Computed values

* CdRhF5 (C2/c): DFT-r2SCAN valence-band separation Ev1 − Ev2 0.07 eV
* SnCdKBr5 (C2/c): r2SCAN+rVV10 nearest-neighbour Cd–Br distance 2.59 Å, nearest-neighbour Sn–Br distance 2.87 Å, nearest-neighbour K–Br distance 3.24 Å